Compound & Symmetry & Case & Method & Remark & Result \\
\hline
a-HfO$_2$ on a-Al$_2$O$_3$ & - & Al atom (bonded to 4 O at 1.73 to 1.85 Å; 2.0 Å from the defect's centre; 1.4 Å into the amorphous Al2O3 from the interface) at an O vacancy (charge +2; 0.5 Å into the amorphous Al2O3 from the interface) in a stack & PBEsol ΔSCF on HSE06 geometries & atoms' shifts narrowly missed their lab check; one small model of the interface; includes a wider rearrangement of the stack; the frozen core made Al's shifts 12% off in test molecules & aluminum 2p binding energy minus its average over the interior of the amorphous Al$_2$O$_3$ lacking the defect 0.77 eV; Al 2p ΔBE (initial-state part, ref. mean BE inside a-Al$_2$O$_3$ without the defect) 0.96 eV; Al 2p binding energy shift arising from final-state effects, relative to the average line inside the amorphous Al$_2$O$_3$ in the absence of the defect -0.19 eV \\
Ta at the Σ9 (114)[1-10] symmetric tilt grain boundary in bcc Mo & - & substituting for Mo, 2.37 solute atoms per nm² & LAK + Landauer transport & the same calculation in r2SCAN missed its lab check on pure metals' clean boundaries; may not be converged & ΔRA relative to the clean boundary -0.055 fΩ m²; specific resistance (resistance × area) 0.904 fΩ m²; mean electron reflection probability 51.7 %; Landauer conductance per unit area 0.5720 ×10¹⁵ S/m² \\
an isolated pair of neutral Si and Ru atoms & - & lowest electronic state found, spin-unrestricted & scalar-relativistic MP2 & unlike r2SCAN's & N$_α$ − N$_β$ at R = 0.5 Å 0.00; N$_α$ − N$_β$ at R = 1.5 Å 0.00; N$_α$ − N$_β$ at R = 1.6 Å 0.00; N$_α$ − N$_β$ at R = 1.8 Å 0.00 \\
a-InGaZnO$_4$ obtained at a quenching rate of 3 K ps⁻¹ & - & O atom (neighbours Ga at 1.82 Å (which has 4 O), Zn at 1.93 Å (5 O), In at 2.26 Å (6 O)), defect-free, quenched sample 2, rearranged to a lower form, 1 eV broadening, energy scale calibrated to ZnO's measured peak & r2SCAN with a full core hole & such values missed their lab check; a learned potential made the glass & oxygen K-edge photoabsorption onset (defined by σ reaching 0.25 Mb) 531.95 eV; centroid energy of the O K-edge absorption spectrum between 528 and 548 eV 538.46 eV; O K-edge XAS peak position (1st of 3 peaks) 534.9 eV; energy position of oxygen K-edge XANES peak 2 of 3 538.3 eV; O K-edge absorption peak energy (3rd of 3 peaks) 546.6 eV \\
WF6 adsorbed on bare Pt(111) & - & coverage 0.94 per nm², intact & vdW-DF2 & the same calculation in r2SCAN+rVV10 missed its lab check & adsorption energy (negative if bound) -0.33 eV \\
Br atom transfer from adsorbed Al(C$_2$H$_5$)Br to the Al-terminated Al$_3$Ti(110) surface, leaving Al(C$_2$H$_5$)* & - & - & rev-vdW-DF2 & this method missed its lab check; the top lies below the separated reactants or products & forward barrier E$_a$,fwd, referenced to the adsorbed reactant 0.14 eV \\
CCN* dissociation into CN* and C* on the Si-terminated IrSi(011) surface (lattice parameters b < a < c) & - & - & harmonic transition-state theory on r2SCAN+rVV10//rev-vdW-DF2 & the same calculation in rev-vdW-DF2 missed its lab check on barriers & log10(k$_1$/s⁻¹), forward step, T = 200 °C -5.0; log10(k$_1$/s⁻¹), forward step, T = 300 °C -1.9; log10(k$_1$/s⁻¹), forward step, T = 400 °C 0.3; common logarithm of the rate constant of the back reaction in s⁻¹ per site, at 300 °C and unit coverages 3.7 \\
aqueous reaction Si(NHSiH$_3$)(OH)$_2$-NHSiH$_3$ + HF + H$_3$O⁺ (Si–N cleavage, silicon nitride cluster model) & - & 3 further explicit waters, etchant at 1 mol/L, its parts already together, an alternative to the lowest path found, associative path & ωB97M-V/SMD//B3LYP-D4 & this method missed its lab check; rough, as a constrained structure stands in for a saddle; ωB97M-V's Si-N barriers are far below those from measured etch rates & Gibbs free energy of activation ΔG‡ at 25 °C for the greatest climb from the reactants or any previously reached minimum 37.5 kJ/mol \\
a parallel bilayer of H-MoTe2 in AbA AbA stacking & - & under a vertical pressure of 4 GPa, sites lettered from the bottom, anions in capitals & r2SCAN+rVV10 & not checked against measurements & total energy (enthalpy under pressure) referenced to AbA BcB stacking 262.25 meV per unit cell; vertical separation between the closest atomic planes of neighboring layers 3.793 Å \\
NbPtGe & Pnma & r2SCAN structure, axes b < a < c & PBEsol & - & ballistic-limit conductance per cross-sectional area, current crossing the (111) plane 0.361 ×10¹⁵ S/m² \\
amorphous-phase Ga$_2$O$_3$ & - & Ga atom (neighbours O at 1.84, 1.87, 1.91 and 1.93 Å; nearest metal Ga at 2.94 Å; 1.76 Å from the defect) at an O vacancy (charge +1; the missing O was bonded to 3 Ga; nearest metals Ga at 1.7 Å, Ga at 1.8 Å, Ga at 2.1 Å, Ga at 3.1 Å and Ga at 3.1 Å) & HSE06 on r2SCAN geometries & not checked against measurements; a learned potential made the glass; this method's Ga and In couplings were 30 to 70% too small in two measured radicals; the isotropic part lacks core polarization; this form is never the stable one in HSE06 & isotropic component of the ⁶⁹Ga hyperfine coupling tensor 265 MHz; smallest-magnitude principal value of the ⁶⁹Ga hyperfine tensor 251 MHz; intermediate-magnitude ⁶⁹Ga A-tensor principal component 253 MHz; principal value of A(⁶⁹Ga) with the largest magnitude 290 MHz \\
the reaction N2H4* + Cl* → NH2NH* + HCl* on Rh(111) precovered with 4.0 Cl per nm² & - & 1.01 nm² cell & r2SCAN+rVV10//rev-vdW-DF2 & the same calculation in rev-vdW-DF2 missed its lab check on clean surfaces' barriers; the slab's lower magnetic state isn't used & activation energy E$_a$ (reference: reactants adsorbed separately) 1.42 eV; ΔE$_a$,app (covered − clean), with gas-phase reference states 0.06 eV \\
vitreous Si$_4$O$_5$N$_2$ & - & one CO2 molecule, at one cell's bottleneck, in a ring of 6 Si, 3 N and 3 O atoms, centred 1.77 Å from the nearest atom of the undisturbed glass, closest contact C to O 2.40 Å, at the transition state & r2SCAN+rVV10 & a learned potential made the glass; for the intact gas, which may also react with the glass & 7th highest harmonic eigenfrequency of the guest with the glass immobilised 250 cm⁻¹; 8th highest harmonic eigenfrequency of the guest with the glass immobilised 200 cm⁻¹ \\
the second transition state in the aqueous cleavage of the Si-O bond of SiF3-OSO2OH (a cluster model of SiO2 in sulfuric acid) by water (helped by H3PO4) & - & 3 further explicit waters, etchant at 1 mol/L, associative path; at this point: Si-O forms & ωB97M-V/SMD//B3LYP-D4 & - & WBI(Si–O_leaving) 0.61; IAO partial charge of the central Si 2.05 e; IAO partial charge of the leaving oxygen atom -0.95 e \\
A-lanthanum oxide & - & $\mathrm{Cl_{i}}$ & r2SCAN & this charge state isn't settled & QTAIM charge of the Cl atom with the defect in the -1 charge state -0.72 e \\
solid W(C11H19N2)2(NtBu)2 (C11H19N2 has SMILES CC(C)(C)c1cc(C(C)(C)C)[n-]n1) & - & molecular crystal, space group P21/c, 4 formula units per primitive cell & r2SCAN+rVV10//rev-vdW-DF2 & the same calculation in rev-vdW-DF2 missed its lab check on differences between like compounds & electronic energy change on sublimation (no vibrational terms) 153.6 kJ/mol; estimated sublimation enthalpy ΔH$_{sub}$ at 298 K (static ΔE$_{sub}$ − 2RT) 148.7 kJ/mol \\